WSTe, two-dimensional crystal, 180°-twisted bilayer with S in the hollow position by PBE+D3(BJ) → unit-cell parameter a 3.328 Å, mean nearest-neighbor separation 2.525 Å, thickness d from the bottommost to the topmost atom 9.988 Å, vertical separation of the two layer centers 6.582 Å
Ti4CoNiCu2 [P4mm], 1 + 1 superlattice by BLYP (remark: doubtful: it includes the strain energy of another functional's geometry) → formation energy per atom -0.18 eV atom⁻¹
MoS2, two-dimensional crystal, parallel-stacked bilayer with S in the hollow position by PBE+D3(BJ) → computed energy gap 1.19 eV
Mg3P2 [P-3m1] by GW (G0W0 from PBEsol) → computed energy gap 1.75 eV; vs expt.: Mg3P2 (Ia-3): band gap 1.6 eV (approximate value)
MoTe2, sheet, two layers, parallel, Te over Te by DFT (PBEsol) → IP 4.86 eV
WSSe, two-dimensional crystal by DFT-LDA (remark: doubtful) → EA 4.25 eV
In2AlGaAsSb3 [Pm], 2/2 SL by MACE-MPA-0+D3(BJ) (machine-learned potential) → Debye temperature ΘD from the average sound velocity 213.9 K
MnCoPdNi [Pmmm] by DFT (PBEsol) → mean atomic volume 12.0 Å3/atom
Cs2CdPbBr6 [P4/mmm], 2 + 2 superlattice by HSE06@PBE → computed energy gap 0.91 eV
TaWN [P3m1], 3/3 SL by DFT (PBEsol) → formation energy per atom -0.67 eV atom⁻¹
SrBaZr2O6 [P4/mmm] by optB86b-vdW → computed energy gap 3.28 eV
Sb2Se2Te, two-dimensional crystal, double layer, interlayer rotation 180°, Se at the Te top site by r2SCAN+D3(BJ) → computed energy gap 0.77 eV
Ni4GaGeAl2 [P4/mmm], 2/2 SL by DFT (PBE) → DOS near EF (about ±0.4 eV) 0.391 states/eV per atom
Ba2SnGeO6 [P4/mmm], 2/2 SL by DFT (PBEsol) → theoretical density 7.095 g/cm³, mean nearest-neighbor separation 2.149 Å, unit-cell parameter a 4.051 Å, c lattice constant 16.03 Å, average distance from Sn to its 6 nearest neighbors 2.054 Å, average distance from Ge to its 6 nearest neighbors 1.982 Å
HfTiPdZn [P4/mmm], 2/2 SL by DFT (PBEsol) → formation energy per atom -0.39 eV atom⁻¹
Zn2SeTe [P3m1] by r2SCAN meta-GGA → hole effective mass (harmonic mean over directions) 0.280 m₀